PBEsol+SOC gives trigonal WTi2S6 (P-31m) an electronic DOS in a window of about ±0.4 eV centered on the Fermi energy of 0.555 states/eV per atom, a largest on-site spin moment of 0.580 μB and a magnitude of the largest atomic orbital magnetic moment of 0.048 μB.
PET-MAD-S 1.6 (machine-learned potential) gives monoclinic In2Cu2Sn (C2/c) a VRH shear modulus G of 22.17 GPa, an E_Hill of 60.32 GPa, a ν_VRH of 0.361, a longitudinal wave speed c_L in a polycrystal of 3.593 km/s, an isotropic aggregate V_S of 1.677 km/s and an elastic Debye temperature θ_D of 207.0 K.
DFT (PBEsol) predicts that triclinic Ta3NbIr8 (P1) has an electronic DOS in a window of about ±0.4 eV centered on the Fermi energy of 0.648 states/eV per atom and a formation energy referenced to the C2/m phases of TaIr2 and NbIr2 of 0.185 meV/atom.
HSE06 hybrid DFT predicts that a neutral Ge-on-Si antisite (site 2 of 8) in Sn3Ge3Si8 (P1) (42-atom cell, from the pure elements) (remark: doubtful: it includes the strain energy of another functional's geometry) has a defect formation energy of -0.1 eV.
DFT-LDA predicts that rhombohedral Co3Al4 (R-3m) has an electronic DOS in a window of about ±0.2 eV centered on the Fermi energy of 0.708 states/eV per atom.
DFT (PBEsol) gives a substitutional Au impurity at the Ni site (AuNi) (next to 9 Ni and 3 Pt) in monoclinic Pt3Ni5 (C2/m) (substituted fraction x = 1/15) a ΔE_sub of 0.3 eV.
HSE06 hybrid DFT gives a substitutional Ni impurity at the vanadium site (Ni_V) in orthorhombic MgVO3 (Cmcm) (25% Ni-doped) (remark: doubtful) a largest on-site spin moment of 1.871 μB.
vdW-DF-C09 predicts that the (110) surface plane of cubic Ti2CrCo (Fm-3m) (thickness t = 6.3 Å) has an electronic DOS in a window of about ±0.2 eV centered on the Fermi energy of 1.070 states/eV per atom, a spin polarization ratio near the Fermi energy of -30.03 % and a largest on-site spin moment of 2.554 μB.
r2SCAN meta-GGA gives a (100) film of CaPtAl (~7 Å thick, outermost Al replaced by Sn) an electron work function of 4.0 eV.
r2SCANh predicts that a neutral F monovacancy (VF) in cubic Rb2CaZnF6 (Fm-3m) (supercell size: 40 atoms) has a calculated largest gap near E_F of 4.547 eV, a calculated E_gap (HOMO-LUMO) of 1.734 eV, a total spin magnetic moment of the cell of 1 μB and a largest on-site spin moment of 0.117 μB.
r2SCAN meta-GGA predicts that the (100) surface of Sr2Zr2Sb2OF2 (I4/mmm) (6.5 Å film) has a calculated band-gap energy of 0.0 eV.
HSE06 hybrid DFT predicts that YBiO3 (R-3) has an E_form of -2.4 eV atom⁻¹.
r2SCAN meta-GGA predicts that RuPb2 (P42/mnm) has a bulk modulus B of 87 GPa.
r2SCAN+rVV10 gives Mo substituting for Nb in NbCu2 (P6/mmm) (1 in 12) (remark: doubtful) a ΔE_sub of 1.0 eV.
rMS-RPBEl predicts that hexagonal La3CrAl3Ge2 (P-62m) has an electronic DOS in a window of about ±0.2 eV centered on the Fermi energy of 0.345 states/eV per atom, a spin polarization ratio near the Fermi energy of -18.70 % and a largest on-site spin moment of 3.207 μB.
HSE06 hybrid DFT gives a (100) film of KCuO2 (about 9 Å thick) an electron affinity χ of 2.5 eV.
BEEF-vdW predicts that a (110) film of Mg8La (about 14 Å thick ({100} on the underlying cubic axes), with Ca for the outermost Mg) has an electronic DOS in a window of about ±0.2 eV centered on the Fermi energy of 0.826 states/eV per atom.
GW (G₀W₀@HSE06) predicts that Ca6SnO8 (Fm-3m) has a calculated largest gap near E_F of 5.530 eV and a calculated E_gap (HOMO-LUMO) of 5.530 eV.
mTASK predicts that the (100) surface plane of monoclinic RuAsSe (P21) (thickness t = 11.2 Å) has an electron affinity χ of 4.5 eV.
DFT (PBEsol) predicts that hexagonal Hf2Mn3Ga (P63/mmc) has a calculated band-gap energy of 0.0 eV.
sX-LDA predicts that a sheet of MnPt2Se6 (remark: doubtful) has an electron affinity χ of 5.4 eV.
DFT (PBEsol) predicts that monoclinic PdAu2Zn6 (C2/m) has a bulk modulus B of 135 GPa.
HISS predicts that a substitutional Pt impurity at the Cu site (PtCu) (site 1 of 3) in orthorhombic Ca4Cu3Al (Pmm2) (substituted fraction x = 1/12) has an electronic DOS in a window of about ±0.4 eV centered on the Fermi energy of 0.501 states/eV per atom.
DFT-LDA predicts that InGa2S4 (Pm) (remark: doubtful: it includes the strain energy of another functional's geometry) has an E_form of -0.7 eV atom⁻¹.